Calculated properties

α-cristobalite SiO2(101) with a single-silanol density of 4.9 nm⁻², reaction O-SiMe2Cl* + H2O → O-SiMe2(OH)* + HCl (co-reactant's ligand exchange; following O-H* + SiMe2Cl2 → O-SiMe2Cl* + HCl; the grafted Si is bonded to one O of the surface), in-plane supercell area of 1.63 nm² / transition-state theory on rev-vdW-DF2//r2SCAN+rVV10 (remark: r2SCAN+rVV10 missed its lab check on barriers; a higher saddle may lie on the way) / decadic logarithm of the rate of passage over the barrier (s⁻¹ per empty site) starting from gas at 1 Torr and 100 °C: -4.7 / decadic logarithm of the rate of passage over the barrier (s⁻¹ per empty site) starting from gas at 1 Torr and 200 °C: -3.6 / decadic logarithm of the rate of passage over the barrier (s⁻¹ per empty site) starting from gas at 1 Torr and 300 °C: -2.9 / decadic logarithm of the rate of passage over the barrier (s⁻¹ per empty site) starting from gas at 1 Torr and 400 °C: -2.3 / lg(k/s⁻¹) for passage over the barrier from the adsorbed state at 100 °C: -2.9 / lg(k/s⁻¹) for passage over the barrier from the adsorbed state at 200 °C: 0.0